First-principles data

B2GP-PLYP-D3(BJ)//ωB97X-D3(BJ) run on gas-phase ion-pair formation e⁻ + Ir(iPr-amd)(CO) → Ir(iPr-amd)⁻ (rearranged) + CO⁺ + e⁻, iPr-amd: N,N'-diisopropylacetamidinato (remark: not checked against measurements; includes a large, rough spin-orbit shift; a ground state's spin is unsure; spin-contaminated) finished: 0 K thermochemical threshold energy = 16.87 eV
r²SCAN-D4//ωB97X-D3(BJ) run on the gas-phase dissociative ionization e⁻ + TaOBr2 → TaOBr + Br⁺ + 2 e⁻ (remark: not checked against measurements; a ground state's spin is unsure) finished: 0 K thermochemical threshold energy = 16.47 eV
PBE0-D3(BJ)//ωB97X-D3(BJ) run on gas-phase dissociative ionization e⁻ + HtBu-amd → tBu-amd + H⁺ + 2 e⁻, parent molecule: N,N'-di-tert-butylacetamidine finished: 0 K thermochemical threshold energy = 17.69 eV
PBE0-D3(BJ)//ωB97X-D3(BJ) run on gas-phase dissociative electron attachment e⁻ + GeCl3(Me-amd) → GeCl2(Me-amd) + Cl⁻, Me-amd: N,N'-dimethylacetamidinato (remark: not checked against measurements) finished: 0 K thermochemical threshold energy = 0.18 eV
PBE0-D3(BJ)//ωB97X-D3(BJ) run on H⁻ formation from gaseous SiHI by electron-induced ion-pair dissociation, leaving SiI⁺ (remark: not checked against measurements) finished: 0 K thermochemical threshold energy = 9.64 eV
ωB97M-V//ωB97X-D3(BJ) run on gas-phase dissociative ionization e⁻ + TaO(OMe) → Ta(OMe) + O⁺ + 2 e⁻ (remark: not checked against measurements; spin-contaminated) finished: 0 K thermochemical threshold energy = 21.79 eV
CCSD(T)//ωB97X-D3(BJ) run on gas-phase DEA reaction MoOCl(NH2) + e⁻ → MoO(NH2)⁻ + Cl (remark: not checked against measurements; some of this molecule's thresholds have a large triples correction; a ground state's spin is unsure) finished: 0 K thermochemical threshold energy = 3.43 eV
PBE0-D3(BJ)//ωB97X-D3(BJ) run on the gas-phase dissociative electron attachment e⁻ + SiH3(NHMe) → SiH2(NHMe) + H⁻ (remark: not checked against measurements) finished: 0 K thermochemical threshold energy = 3.02 eV
B2GP-PLYP-D3(BJ)//ωB97X-D3(BJ) run on reaction FeOF2(g) + e⁻ → FeF2(g) + O⁻(g) (remark: not checked against measurements; the double hybrid and the other functionals disagree; spin-contaminated; an electronic state is unsure) finished: 0 K thermochemical threshold energy = -0.50 eV
r²SCAN-D4//ωB97X-D3(BJ) run on the gas-phase dissociative ionization e⁻ + AlMe3(py) → AlMe3 + pyridine⁺ + 2 e⁻, py: pyridine (remark: not checked against measurements) finished: 0 K thermochemical threshold energy = 9.95 eV
CCSD(T)//ωB97X-D3(BJ) run on the gas-phase ion-pair formation e⁻ + MoOClI → MoOCl⁺ + I⁻ + e⁻ (remark: not checked against measurements; some of this molecule's thresholds have a large triples correction) finished: 0 K thermochemical threshold energy = 8.43 eV
r²SCAN-D4//ωB97X-D3(BJ) run on gas-phase DEA reaction RuCl3(NH2) + e⁻ → RuCl2(NH2)⁻ + Cl (remark: not checked against measurements) finished: 0 K thermochemical threshold energy = 0.54 eV
PBE0-D3(BJ)//ωB97X-D3(BJ) run on gas-phase ion-pair formation e⁻ + MoCp2Me2 → MoCp2Me⁺ + CH3⁻ + e⁻ (remark: not checked against measurements; a ground state's spin is unsure) finished: 0 K thermochemical threshold energy = 7.62 eV
CCSD(T)//ωB97X-D3(BJ) run on gas-phase dissociative electron attachment e⁻ + GaMe2(OH) → GaMe(OH)⁻ + CH3 (remark: not checked against measurements) finished: 0 K thermochemical threshold energy = 1.81 eV
r²SCAN-D4//ωB97X-D3(BJ) run on F⁻ formation from gaseous SnF2Cl2 by electron-induced ion-pair dissociation, leaving SnFCl2⁺ (remark: not checked against measurements) finished: 0 K thermochemical threshold energy = 10.38 eV
PBE0-D3(BJ)//ωB97X-D3(BJ) run on the gas-phase dissociative electron attachment e⁻ + SiCl3(NHtBu) → SiCl3 + NHtBu⁻ (remark: not checked against measurements) finished: 0 K thermochemical threshold energy = 3.67 eV